First-principles data

## double perovskite Ca$_3$WO$_6$
HSE06 results
shortest distance from W to its first shell of neighbours: 1.912 Å
longest distance from W to its first shell of neighbours: 1.931 Å

## A15 V$_3$Si (Pm$\bar{3}$n), +1% uniaxial deformation along [110]
SCAN+rVV10 results
density of states within about 0.2 eV of the Fermi level: 1.415 states/eV per atom

## Ba2Ag2Bi2Se3S3 (Pm)
revTPSS results
remark: doubtful: it includes the strain energy of another functional's geometry
energy of formation: -0.9 eV per atom

## CaLa2O4 (Fd-3m), on the lattice of CaLu2O4
MN15 results
calculated band gap: 6.6 eV

## TaIrCo4 (F-43m), +1.5% biaxial strain in the (001) plane, other dimensions held
PBEsol results
density of states within about 0.2 eV of the Fermi level: 1.615 states/eV per atom
spin polarisation near the Fermi level: -61.20 %
largest spin moment on one atom: 1.342 μB
magnetocrystalline anisotropy (positive for an easy axis): 0.026 meV/atom
magnetocrystalline anisotropy per volume (positive for an easy axis): 0.347 MJ/m³
orbital moment of the most magnetic element: 0.057 μB

## SrB2PtO6 (R-3), -2.4% biaxial strain in the (0001) plane
TASK results
mean electron mass: 2.33 electron masses

## GeSc2Te4 (I-4)
r2SCAN results
calculated smallest direct gap: 1.099 eV

## Li$_2$CdSiSe$_4$ (I$\bar{4}$2m)
rSCAN results
calculated smallest direct gap: 2.412 eV

## Pr$_2$Zr$_2$O$_5$S$_2$ (I4/mmm)
r2SCAN results
largest spin moment on one atom: 1.852 μB

## Li$_4$IrO$_4$ (I4/m)
PBEsol results
remark: not the ground state
shear modulus (Hill average): 23.19 GPa
Young's modulus (Hill average): 61.18 GPa
elastic constant C11: 68.11 GPa
elastic constant C12: 37.16 GPa
elastic constant C13: 63.20 GPa
elastic constant C33: 107.5 GPa

## Ti$_2$VNi$_3$ (R$\bar{3}$m), +2% uniaxial deformation along [1$\bar{1}$00]
PET-MAD-S 1.6 (machine-learned potential) results
energy relative to the unstrained cell: 3.724 meV/atom
uniaxial stress, positive in tension: 4.719 GPa

## C2Cl3N (Cmc21), at 3 GPa
rVV10 results
volume: 17 Å³ per atom